Within LDA, ceria (CeO2) (+0.75% biaxial strain in the (001) plane) (remark: doubtful) is found to have a hole conductivity effective mass (directional harmonic mean) of 1.394 m0.

Within LDA, BeZnS2 [P3m1, #156] (-1% uniaxial strain along [0001]) is found to have a hole conductivity effective mass (directional harmonic mean) of 0.547 m0, an elastic strain energy of 0.983 meV atom⁻¹ and a stress along the uniaxial loading direction (positive for tension) of -1.838 GPa.

Within LDA, Pb2CdS3 [P-3m1, #164] is found to have a hole conductivity effective mass (directional harmonic mean) of 0.429 m0, a Hill shear modulus of 28.85 GPa, an E_VRH of 76.66 GPa, an elastic stiffness constant C11 of 109.0 GPa and an elastic stiffness constant C12 of 56.08 GPa.

Within GGA-PBEsol, NaNCO [R3m] (-1.5% biaxial strain in the (0001) plane) is found to have a hole conductivity effective mass (directional harmonic mean) of 2.370 m0, an elastic strain energy of 1.102 meV atom⁻¹ and an average in-plane normal stress (+ tensile, − compressive) of -0.623 GPa.

Within RPBE, rhombohedral KNbO3 [R3m, #160] (-1.5% biaxial strain in the (0001) plane) (remark: doubtful) is found to have a hole conductivity effective mass (directional harmonic mean) of 1.813 m0.

SrAlGeH [P3m1] was studied in GGA-PBE, where its hole conductivity effective mass (directional harmonic mean) equals 0.227 m0.

fluorite-type SrCl2 [Fm-3m] was studied in PBE+D3(BJ), where its hole conductivity effective mass (directional harmonic mean) equals 1.061 m0.

rocksalt SrS [Fm-3m, #225] (+4.5% shear strain between [001] and [110]) was studied in GGA-PBEsol, where its hole conductivity effective mass (directional harmonic mean) equals 0.536 m0, its Hill shear modulus equals 34.49 GPa, its E_VRH equals 85.11 GPa, its elastic strain energy equals 4.401 meV atom⁻¹ and its shearing stress (τ) equals 1.179 GPa.

CdZn2SSe2 [I-4m2, #119] (on the lattice of MgZn2SSe2) was studied in GGA-PBE, where its hole conductivity effective mass (directional harmonic mean) equals 0.248 m0.

Within GLLB-SC, InAl2N3 [I-4m2, #119] (-4.5% biaxial strain in the (001) plane, other dimensions held) (remark: doubtful) is found to have a hole conductivity effective mass (directional harmonic mean) of 0.653 m0.

rocksalt CaS [Fm-3m, #225] (+1.2% uniaxial strain along [001]) was studied in GGA-PBEsol, where its hole conductivity effective mass (directional harmonic mean) equals 0.476 m0, its Hill shear modulus equals 41.30 GPa, its E_VRH equals 100.6 GPa, its elastic strain energy equals 1.247 meV atom⁻¹ and its stress along the uniaxial loading direction (positive for tension) equals 1.472 GPa.

CdZn2S2Te [P3m1, #156] was studied in r²SCAN, where its hole conductivity effective mass (directional harmonic mean) equals 0.286 m0.

Within r²SCAN, antifluorite Na2O (remark: doubtful) is found to have a hole conductivity effective mass (directional harmonic mean) of 5.375 m0.

Within SCAN, SiSe2 [P3221, #154] is found to have a hole conductivity effective mass (directional harmonic mean) of 1.077 m0.

Within non-SCC DFTB+LJ (tight binding), BN [P-6m2, #187] (remark: doubtful) is found to have a hole conductivity effective mass (directional harmonic mean) of 0.967 m0.

NaCl was studied in GGA-PBEsol, where its hole conductivity effective mass (directional harmonic mean) equals 1.252 m0.

Within GGA-PBEsol, ordered Sc0.5Ga0.5YN2 [R-3m, #166] is found to have a hole conductivity effective mass (directional harmonic mean) of 0.561 m0, a Hill shear modulus of 86.81 GPa, an E_VRH of 225.6 GPa, an elastic stiffness constant C11 of 334.2 GPa and an elastic stiffness constant C12 of 132.8 GPa.

LiBaAs [P-6m2] (at 0.5 GPa) was studied in WC, where its hole conductivity effective mass (directional harmonic mean) equals 0.127 m0.

cassiterite (SnO2) was studied in r²SCAN, where its hole conductivity effective mass (directional harmonic mean) equals 1.409 m0.

zinc-blende AlAs [F-43m] was studied in LDA, where its hole conductivity effective mass (directional harmonic mean) equals 0.223 m0.

Within GGA-PBEsol, Li4Zn4P3N [P-43m] (remark: doubtful: the gap is so narrow that the bands may be inverted) is found to have a hole conductivity effective mass (directional harmonic mean) of 0.168 m0.

Within r2SCAN+D3(BJ), RbN3 [P4/mmm, #123] is found to have a hole conductivity effective mass (directional harmonic mean) of 2.143 m0.

loellingite FeAs2 (-1.5% uniaxial strain along [100]) was studied in LDA (remark: doubtful: the gap is so narrow that the bands may be inverted), where its hole conductivity effective mass (directional harmonic mean) equals 1.682 m0.

NaTlO2 [R-3m, #166] was studied in LDA, where its hole conductivity effective mass (directional harmonic mean) equals 1.098 m0.